DFT results

r²SCAN predicts that MnPd3Au5 (#44) (remark: the magnetic order is undecided) has a highest magnetic moment on any atom of 4.30 μ_B, a saturation magnetisation μ_0M_s of 0.37 T, an abs((N_↑ − N_↓)/(N_↑ + N_↓)) at EF of 0.00 % and an E(lowest non-FM order) − E(FM) of 6 meV per magnetic atom.
r²SCAN gives Sc2MoO5 (#2) a formation enthalpy of -3.10 eV atom⁻¹.
r²SCAN+rVV10 predicts that Cs2SrCdI6 (#14) has an elastic shear modulus of 7 GPa and an E-modulus of 18 GPa.
r²SCAN predicts that SrLa3SbSe4 (#12) has a magnetic moment per atom of 0.00 μB per atom.
HSE06 predicts that Mg5Te4S (#11) has a calculated minimum direct band gap of 2.05 eV and a calculated Eg (with SOC) of 1.76 eV.
r²SCAN+U predicts that the (100) facet of NaFe2CrOF8 (#62) has a surface energy of 0.79 J m-2.
r²SCAN+rVV10 predicts that BeSnBi2 (#156) has an average volume per atom of 28.4 Å³/atom.
r²SCAN+rVV10 predicts that SbPO4 (#129) has a theoretical density of 4.32 g/cc, a decomposition energy ΔEd (compound minus competing phases) of 134 meV per atom and an energy of cohesion of 4.89 eV atom⁻¹. As measured, SbPO4 (P21/m) has a density of 4.45 g/cm³ (X-ray density).
r²SCAN+rVV10 gives Zr2WO7 (#7) a calculated minimum direct band gap of 2.43 eV.
HSE06 fit to orders gives Sr4Ru2WO12 (#148) (transition: Néel) a θCW (HSE06, fit to magnetic configurations) of -133 K.
r²SCAN predicts that Sr3ZrO5 (#118) has an average volume per atom of 16.1 Å³/atom.
r²SCAN+rVV10 predicts that ScMoSbO6 (#33) has a magnetic moment per atom of 0.00 μB per atom.